{"compound": "a 5-atom Sn cluster on Si(111), with one H on each top Si atom", "system": "lowest form found, unreacted with the surface", "method": "PBEsol", "remark": "the same calculation in r2SCAN+rVV10 missed its lab check; includes a change of depth between the clusters; rests on an intact structure that is metastable against reacting with the surface", "fragmentation energy into adsorbed clusters of 3 and 2 atoms [eV]": 3.06}
{"compound": "Sb_5 supported on the 0.25 ML (2×2) phase of hcp-bound O on Ru(0001)", "system": "best structure from the search, no reaction with the substrate", "method": "PBEsol", "remark": "the same calculation in r2SCAN+rVV10 missed its lab check; rests on an intact structure that is metastable against reacting with the surface", "fragmentation energy into adsorbed clusters of 3 and 2 atoms [eV]": -0.80}